DFT results

## tetragonal Pd5TlGe in P4/mmm
derived from our DFT code (r2SCAN) and from the RPA on formation and cohesion (on r2SCAN's orbitals) results
absolute difference between the RPA and DFT formation energies: 0.02 eV atom⁻¹

## monoclinic YCu3O6 in C2/m
derived from VASP (r2SCAN) and from the RPA on formation and cohesion (on r2SCAN's orbitals) results
absolute difference between the RPA and DFT formation energies: 0.05 eV atom⁻¹

## monoclinic Ti8C2N3 in C2/m
derived from our DFT code (r2SCAN) and from the RPA on formation and cohesion (on r2SCAN's orbitals) results
absolute difference between the RPA and DFT formation energies: 0.11 eV atom⁻¹

## Sr2ZnAsN in P21/m
derived from our DFT code (r2SCAN) and from the RPA on formation and cohesion (on r2SCAN's orbitals) results
absolute difference between the RPA and DFT formation energies: 0.05 eV atom⁻¹

## orthorhombic CaPtTl2 in Cmcm
derived from our DFT code (r2SCAN) and from the RPA on formation and cohesion (on r2SCAN's orbitals) results
absolute difference between the RPA and DFT formation energies: 0.07 eV atom⁻¹

## rhombohedral Ni3ScF15 in R32
derived from VASP (r2SCAN) and from the RPA on formation and cohesion (on r2SCAN's orbitals) results
absolute difference between the RPA and DFT formation energies: 0.26 eV atom⁻¹

## tetragonal CaSiN2 in I-42d
derived from VASP (r2SCAN) and from the RPA on formation and cohesion (on r2SCAN's orbitals) results
absolute difference between the RPA and DFT formation energies: 0.10 eV atom⁻¹

## ZnAl2Se4 in Fd-3m
derived from our DFT code (r2SCAN) and from the RPA on formation and cohesion (on r2SCAN's orbitals) results
absolute difference between the RPA and DFT formation energies: 0.09 eV atom⁻¹

## tetragonal CuBe2GaS4 in I-4
derived from our DFT code (r2SCAN) and from the RPA on formation and cohesion (on r2SCAN's orbitals) results
absolute difference between the RPA and DFT formation energies: 0.08 eV atom⁻¹

## hexagonal Zr5Pt3C in P63/mcm
derived from our DFT code (r2SCAN) and from the RPA on formation and cohesion (on r2SCAN's orbitals) results
absolute difference between the RPA and DFT formation energies: 0.06 eV atom⁻¹

## CaPtAl2 in Cmcm
derived from our DFT code (r2SCAN) and from the RPA on formation and cohesion (on r2SCAN's orbitals) results
absolute difference between the RPA and DFT formation energies: 0.07 eV atom⁻¹

## rhombohedral BaCeO3 in R-3c
derived from our DFT code (r2SCAN) and from the RPA on formation and cohesion (on r2SCAN's orbitals) results
absolute difference between the RPA and DFT formation energies: 0.02 eV atom⁻¹